First-principles data

| compound | system | method | remark | reacting Hf-O distance at the transition state [Å] | reacting C-Si distance at the transition state [Å] | reacting Hf-C distance at the transition state [Å] | reacting O-Si distance at the transition state [Å] |
|---|---|---|---|---|---|---|---|
| amorphous SiO2 surface with an OH density of 4.1 nm⁻² | reaction [C2H3O2]* + HfCp2Me2 → Me* + [C2H3O2]Hf(C5H5)2Me (HfCp2Me2 = bis(cyclopentadienyl)dimethylhafnium) at a full inhibitor layer of acetic acid (bound by AcOH + OH* → C2H3O2* + H2O; 3.4 per nm²), surface cell area 1.45 nm² | r2SCAN+rVV10 | an unconfirmed saddle; one patch of a glass that a learned potential made; the slab has a lower form | 4.66 | 2.24 | 2.30 | 1.72 |